Simulation summary

Compound & Symmetry & System & Method & Remark & Result & measured \\
\hline
monoclinic NbMnPb$_2$Si$_2$ & C2/m & - & PBE & doubtful: it includes the strain energy of another functional's geometry & formation energy from the elements 0.3 eV atom⁻¹ & - \\
R8 Sn & - & - & PET-OMAD-S (machine-learned potential) & - & elastic constant C$_{44}$ 20.04 GPa; Poisson's ratio (Hill) 0.284; theoretical Vickers hardness (H$_v$, empirical model) 2.996 GPa; polycrystalline longitudinal sound velocity 3.194 km s⁻¹; transverse elastic wave velocity in the polycrystal 1.753 km s⁻¹; elastic-constant Debye temperature T$_D$ 186.2 K & Sn (I41/amd): longitudinal speed of sound = 3380 m/s (293 K), transverse speed of sound = 1594 m/s (293 K); Sn (bct, I41/amd): Vickers hardness = 5 kgf/mm² (annealed); Sn (phase not stated): Debye temperature = 200 K (metallic tin); Sn (tetragonal, I41/amd): Poisson's ratio = 0.33 (298 K) \\
ScIn2GaO6 & R3 & - & PBEsol & - & cell parameter a 5.347 Å; lattice constant c 14.17 Å; calculated density 6.250 g/cm³; ⟨d$_{NN}$⟩ 2.043 Å; smallest first-neighbour distance of gallium 1.970 Å; longest Ga bond length in the first coordination shell 2.087 Å & - \\
tetragonal TiVZn$_6$ & P4/mmm & - & PET-MAD-S 1.6 (machine-learned potential) & without LO-TO splitting & maximum zone-center phonon frequency (no LO-TO splitting) 277 cm^-1 & - \\
monoclinic LiNiP$_2$O$_7$ & C2 & - & HSEsol & - & computed band gap 1.5 eV & - \\
orthorhombic PtNiSi$_2$ & Pmc2$_1$ & (100) plane strained biaxially by +1.5% & SevenNet-l3i5 (machine-learned potential) & - & V/N 14 Å³/atom & - \\
tetragonal FePt$_3$ & P4/mmm & 1.5 GPa & r2SCAN & - & electronic density of states near the Fermi level (within about 0.4 eV) 0.702 states/eV per atom; maximum site-projected spin moment 3.526 μB & FePt3 (phase not stated) at ambient pressure: ordered moment = 3.3 μB (for Fe) \\
Ag2CuO3 & C2/c & +3% uniaxial strain along [100] & MACE-MPA-0 (machine-learned potential) & - & energy difference ΔE with respect to the unstrained lattice 2.007 meV atom⁻¹; tension-positive uniaxial stress 1.208 GPa & - \\
Y3InC & Pm-3m & +2.4% biaxial strain in the (110) plane, other dimensions held & PET-OMat-S (machine-learned potential) & - & energy difference ΔE with respect to the unstrained lattice 15.72 meV atom⁻¹; mean in-plane stress σ$_∥$ (positive = tensile) 4.198 GPa & - \\
monoclinic TaNbC$_2$ & C2/m & - & PBEsol & - & electronic density of states near the Fermi level (within about 0.2 eV) 0.347 states/eV per atom & - \\
orthorhombic CsGeI$_2$Br & Fmmm & - & PBE & - & V/N 41 Å³/atom & - \\
monoclinic In$_2$AuSb$_3$ & Cm & atomic ordering with Cm symmetry & RPBE & - & electronic density of states near the Fermi level (within about 0.4 eV) 0.473 states/eV per atom & - \\